First-principles data

[DFT-PBEsol] TaSi (P213) (remark: without LO-TO splitting): top zone-centre optical mode = 425 cm-1
[DFT-PBEsol] tetragonal Ca2La4Ge2ON (I4/mmm) (remark: without LO-TO splitting): top zone-centre optical mode = 400 cm-1